First-principles data

| compound | space group | functional | result |
|---|---|---|---|
| Fe6IrPt | P4/mmm | r2SCAN | ⟨q_Bader⟩(Fe) 0.38 e; ⟨q_Bader⟩(Ir) -1.14 e; ⟨q_Bader⟩(Pt) -1.16 e |
| La6Al2Sn | Immm | r2SCAN | ⟨q_Bader⟩(La) 0.82 e; ⟨q_Bader⟩(Al) -1.44 e; ⟨q_Bader⟩(Sn) -2.02 e |